First-principles data

V_O near the a-Al2O3/a-SiO2 interface, 5.2 Å into the amorphous Al2O3 from interface 1, at a site bonded to 4 Al / DFT-r2SCAN (remark: one site in one model; one charge is only metastable; the glass itself may hold the carrier; the same calculation in HSE06 missed its lab check) / transition level above valence band of amorphous Al2O3 (0/-1): 4.41 eV